DFT results

We ran r2SCAN+rVV10 on InAsO4 (P21/c) and found that its shear modulus is 31 GPa and its Young's modulus is 78 GPa. When TlBi7Sc8B16O48 (R-3, no. 148) is calculated with r2SCANh, the calculated band gap is 3.43 eV. When Al2MgC2 (P63mc, no. 186) is calculated with r2SCAN, the binding energy of a hydrogen-like donor is 23.5 meV, the orbital radius of a hydrogen-like donor is 21.3 Å and the static permittivity that screens a point charge is 14.4. When ThB2O5 (P321) is calculated with r2SCAN, the hole self-trapping energy is 0.55 eV and the depth of the self-trapped hole's level is 2.03 eV. We ran r2SCAN on BaO (P4/nmm) and found that its calculated band gap is 4.12 eV. Experimentally, BaO (rocksalt, Fm-3m) has a band gap of 4.0 eV. When Li2N2H6Te (P-3m1, no. 164) is calculated with vdW-DF3-opt2, the calculated least direct gap is 0.80 eV. We ran r2SCAN+rVV10 on Sn3Hg4PbLi8Te16 (P-4m2, no. 115) (non-spin-polarized) and found that its calculated band gap is 0.36 eV. We ran r2SCAN on V6Na2C11 (Fmmm, no. 69) and found that its volume is 11.0 Å³/atom. When a (11-20)-oriented surface of W6HfO12 (R-3, no. 148) is calculated with r2SCAN, the surface energy is 0.80 J/m2. We ran r2SCAN on MgBaGeO4 (P63, no. 173) and found that its net magnetic moment is 0.00 μB/atom. When a (101)-oriented surface of IrLa2 (Pnma, no. 62) is calculated with r2SCAN, the surface energy is 0.54 J/m2. When Na3HI2 (Cmcm, no. 63) is calculated with r2SCAN, the hole self-trapping energy is 0.94 eV and the depth of the self-trapped hole's level is 4.47 eV.